First-principles data

We ran PBEsol+D3(BJ) on KNa2TlBrCl3 (space group Pm) (remark: doubtful: it includes the strain energy of another functional's geometry) and found that its ΔE_mix vs. P2/m KNa2TlCl4 and P2/m KNa2TlBr4 is 2.835 meV/atom.